Computed values

Zr2TiInN [P4/mmm] by r2SCAN → avg. Bader vol. (Zr) 16.0 Å^3, avg. Bader vol. (Ti) 13.0 Å^3, avg. Bader vol. (In) 28.4 Å^3, avg. Bader vol. (N) 12.4 Å^3
CaCu3Mn3RuO12 [R-3] by r²SCAN+U → avg. Bader vol. (Ca) 10.6 Å^3, avg. Bader vol. (Cu) 9.3 Å^3, avg. Bader vol. (Mn) 6.8 Å^3, avg. Bader vol. (Ru) 9.7 Å^3, avg. Bader vol. (O) 10.5 Å^3
FeCo2Pt6 [C2/m] by r2SCAN → avg. Bader vol. (Fe) 9.7 Å^3, avg. Bader vol. (Co) 10.1 Å^3, avg. Bader vol. (Pt) 16.4 Å^3
La2Pd4CuAs3 [P-4m2] by r2SCAN → avg. Bader vol. (La) 21.5 Å^3, avg. Bader vol. (Pd) 18.9 Å^3, avg. Bader vol. (Cu) 14.1 Å^3, avg. Bader vol. (As) 19.6 Å^3
Y2MgN [P63/mmc] by r2SCAN → avg. Bader vol. (Y) 19.1 Å^3, avg. Bader vol. (Mg) 33.9 Å^3, avg. Bader vol. (N) 16.3 Å^3
TiCo4Ir [F-43m] by r2SCAN → avg. Bader vol. (Ti) 9.3 Å^3, avg. Bader vol. (Co) 11.0 Å^3, avg. Bader vol. (Ir) 19.3 Å^3
Cs3NpSe4 [Cmmm] by r²SCAN+rVV10 → avg. Bader vol. (Cs) 40.5 Å^3, avg. Bader vol. (Np) 20.6 Å^3, avg. Bader vol. (Se) 40.4 Å^3
La3AsO7 [Cmcm] by r2SCAN → avg. Bader vol. (La) 18.3 Å^3, avg. Bader vol. (As) 6.7 Å^3, avg. Bader vol. (O) 14.0 Å^3
NiZn3 [Pm-3m] by r2SCAN → avg. Bader vol. (Ni) 13.0 Å^3, avg. Bader vol. (Zn) 12.4 Å^3
ScMg3In4 [I4/mmm] by r2SCAN → avg. Bader vol. (Sc) 13.8 Å^3, avg. Bader vol. (Mg) 7.8 Å^3, avg. Bader vol. (In) 35.2 Å^3
Sr2IrO5 [Pnma] by r2SCAN → avg. Bader vol. (Sr) 16.2 Å^3, avg. Bader vol. (Ir) 10.3 Å^3, avg. Bader vol. (O) 13.1 Å^3
Pd2Zn [Pnma] by r2SCAN → avg. Bader vol. (Pd) 16.0 Å^3, avg. Bader vol. (Zn) 10.9 Å^3
Sc2Rh3Si5 [Ibam] by r2SCAN → avg. Bader vol. (Sc) 11.3 Å^3, avg. Bader vol. (Rh) 20.6 Å^3, avg. Bader vol. (Si) 14.0 Å^3
BaScMgBi2 [I-4m2] by r²SCAN+rVV10 → avg. Bader vol. (Ba) 31.2 Å^3, avg. Bader vol. (Sc) 15.1 Å^3, avg. Bader vol. (Mg) 8.3 Å^3, avg. Bader vol. (Bi) 52.6 Å^3
V6NiIr5 [P2/m] by r2SCAN → avg. Bader vol. (V) 9.3 Å^3, avg. Bader vol. (Ni) 12.7 Å^3, avg. Bader vol. (Ir) 18.5 Å^3
Zr3Ta [Pmmn] by r2SCAN → avg. Bader vol. (Zr) 18.9 Å^3, avg. Bader vol. (Ta) 30.3 Å^3
Tl2InSbBr6 [R3] by r²SCAN+rVV10 → avg. Bader vol. (Tl) 34.2 Å^3, avg. Bader vol. (In) 28.6 Å^3, avg. Bader vol. (Sb) 21.8 Å^3, avg. Bader vol. (Br) 37.2 Å^3
SrPd2F11 [I4/mcm] by r2SCAN → avg. Bader vol. (Sr) 16.9 Å^3, avg. Bader vol. (Pd) 10.0 Å^3, avg. Bader vol. (F) 14.5 Å^3
PdCu7 [Fm-3m] by r2SCAN → avg. Bader vol. (Pd) 15.2 Å^3, avg. Bader vol. (Cu) 11.5 Å^3
CsAu(SO4)2 [P21/c] by r2SCAN → avg. Bader vol. (Cs) 36.6 Å^3, avg. Bader vol. (Au) 18.4 Å^3, avg. Bader vol. (S) 3.7 Å^3, avg. Bader vol. (O) 16.2 Å^3
Hf3SnC [Cmcm] by r2SCAN → avg. Bader vol. (Hf) 15.8 Å^3, avg. Bader vol. (Sn) 29.1 Å^3, avg. Bader vol. (C) 14.5 Å^3
Na2MgBr4 [Cmmm] by r²SCAN+rVV10 → avg. Bader vol. (Na) 9.3 Å^3, avg. Bader vol. (Mg) 6.1 Å^3, avg. Bader vol. (Br) 40.9 Å^3
Ti3PdAl2C [Fd-3m] by r2SCAN → avg. Bader vol. (Ti) 10.7 Å^3, avg. Bader vol. (Pd) 29.0 Å^3, avg. Bader vol. (Al) 11.4 Å^3, avg. Bader vol. (C) 14.3 Å^3
Y2CuAg [Fm-3m] by r2SCAN → avg. Bader vol. (Y) 17.0 Å^3, avg. Bader vol. (Cu) 25.9 Å^3, avg. Bader vol. (Ag) 29.6 Å^3
Ca2La2Sb2N [I4/mmm] by r²SCAN+rVV10 → avg. Bader vol. (Ca) 13.2 Å^3, avg. Bader vol. (La) 25.4 Å^3, avg. Bader vol. (Sb) 46.9 Å^3, avg. Bader vol. (N) 17.1 Å^3
CaLaCu3 [Cmcm] by r2SCAN → avg. Bader vol. (Ca) 16.3 Å^3, avg. Bader vol. (La) 23.1 Å^3, avg. Bader vol. (Cu) 23.4 Å^3
LiAc2CoO6 [I4/mmm] by r²SCAN+U → avg. Bader vol. (Li) 2.7 Å^3, avg. Bader vol. (Co) 6.1 Å^3, avg. Bader vol. (Ac) 19.4 Å^3, avg. Bader vol. (O) 11.7 Å^3
NiTi2O5 [Cmcm] by r²SCAN+U → avg. Bader vol. (Ni) 9.4 Å^3, avg. Bader vol. (Ti) 7.0 Å^3, avg. Bader vol. (O) 13.4 Å^3
Hf3TiCr8 [P3m1] by r2SCAN → avg. Bader vol. (Hf) 14.4 Å^3, avg. Bader vol. (Ti) 10.9 Å^3, avg. Bader vol. (Cr) 15.1 Å^3
MgFeRh2C [P4/mmm] by r2SCAN → avg. Bader vol. (Mg) 5.5 Å^3, avg. Bader vol. (Fe) 12.4 Å^3, avg. Bader vol. (Rh) 18.9 Å^3, avg. Bader vol. (C) 7.9 Å^3
Fr5InCl6 [C2/m] by r²SCAN+rVV10 → avg. Bader vol. (Fr) 44.6 Å^3, avg. Bader vol. (In) 34.3 Å^3, avg. Bader vol. (Cl) 38.3 Å^3
In2Nb3F9 [C2/m] by r2SCAN → avg. Bader vol. (In) 31.1 Å^3, avg. Bader vol. (Nb) 12.4 Å^3, avg. Bader vol. (F) 15.7 Å^3